Computed values

Calculations on Mg2TiNiH4 [P4/mmm, No. 123] with DFT (PBEsol) yield a mass per unit volume of 3.58 g/cm^3 and a density of states at the Fermi energy of 0.19 per eV per atom. Calculations on tetragonal Pb3O4 with r2SCAN meta-GGA yield a larger of the average electron and hole effective masses of 1.66 m₀. Calculations on Ba2PtH4 [P-6m2, No. 187] with HSE06 with spin-orbit coupling yield a HSE06 overall share of valence-band-edge spins along a single axis of 99 % and a ΔE_valley (VBM, HSE06) of 0.000 meV. With r2SCAN+rVV10, we obtain for K2PdBi [Cmcm, No. 63] a cell volume per atom of 32.4 A^3/atom. With r2SCAN meta-GGA, we obtain for Al2CO [Pmc21, No. 26] a formation enthalpy of -1.44 eV per atom. With r2SCAN meta-GGA, we obtain for CuAl2O4 [Fd-3m, No. 227] (remark: the magnetic order is undecided) a net spin moment of 0.00 μ_B/atom. With anisotropic Eliashberg theory in PBEsol, we obtain for CaPdAlSi [Cmcm, No. 63] a Tc obtained by solving the anisotropic Eliashberg equations of 0.9 K. Calculations on Rh2FeAl [Fm-3m, No. 225] (axis: c) with PBE, intrinsic part, bands filled at 300 K yield an AHE conductivity of 627 S/cm and an ANC of -1.40 A/(m K). With DFT (PBEsol), we obtain for Li3ZrP2 [P-3m1, No. 164] a logarithmically averaged phonon energy ħω_log of 18.3 meV, a London penetration depth λL in the clean limit of 56 nm, a coherence length ξ of the defect-free superconductor of 483 nm, a superconducting gap anisotropy on the Fermi surface of 69 % and an electron–phonon coupling constant times mean square phonon energy of 285 meV². With r2SCAN+rVV10, we obtain for BaCuH3 [Pm-3m, No. 221] a computed band-gap energy of 0.00 eV. With r2SCAN meta-GGA, we obtain for Mg3NiPt2Sn3 [I-4m2, No. 119] a formation enthalpy of -0.57 eV per atom. With HSE06 hybrid DFT, we obtain for zinc-blende BeS a net spin moment of 0.00 μ_B/atom.